We ran DFT (r2SCAN) on Pb₂Ge₃HgTe₆ (C2/m) and found that its mass density is 7.458 g/cm³, its mean NN distance is 3.007 Å, its cell length a is 19.38 Å, its unit cell dimension b is 4.362 Å, its c is 8.671 Å and its β (conventional cell) is 103.8 deg. When MgSc2Se2S2 (C2) is calculated with DFT (r2SCAN), the mass density is 2.868 g/cm³, the mean NN distance is 2.486 Å, the cell length a is 12.89 Å, the unit cell dimension b is 5.768 Å, the c is 5.828 Å and the β (conventional cell) is 116.0 deg. We ran hybrid DFT (HSE06) on ReSrF₆ (R3̄m) and found that its mass density is 5.806 g/cm³, its mean NN distance is 2.044 Å, its cell length a is 7.283 Å, its c is 7.243 Å and its mean Sr-site bond distance (CN = 12) is 2.759 Å. We ran hybrid DFT (HSE06) on Nb2Co2GaAs (I-42d) and found that its mass density is 8.317 g/cm³, its mean NN distance is 2.423 Å, its cell length a is 5.630 Å, its c is 11.29 Å and its mean As-site bond distance (CN = 4) is 2.402 Å. When CoPt₇ (Fm3̄m) is calculated with DFT (PBEsol), the mass density is 20.25 g/cm³, the mean NN distance is 2.744 Å, the cell length a is 7.760 Å and the mean Pt-site bond distance (CN = 12) is 2.744 Å. When CdSn3Se2Te2 (R3m) is calculated with DFT (r2SCAN), the mass density is 6.365 g/cm³, the mean NN distance is 3.002 Å, the cell length a is 4.341 Å, the c is 42.28 Å and the mean Sn-site bond distance (CN = 6) is 3.094 Å. When Rh₂MnIn (P4/mmm) is calculated with DFT (PBEsol), the mass density is 10.48 g/cm³, the mean NN distance is 2.684 Å, the cell length a is 4.338 Å, the c is 3.163 Å and the mean In-site bond distance (CN = 8) is 2.684 Å. We ran DFT (r2SCAN) on GaAl₅PN₂Sb₃ (Cm) and found that its mass density is 4.315 g/cm³, its mean NN distance is 2.210 Å, its cell length a is 12.51 Å, its unit cell dimension b is 3.871 Å, its c is 10.93 Å and its β (conventional cell) is 113.9 deg.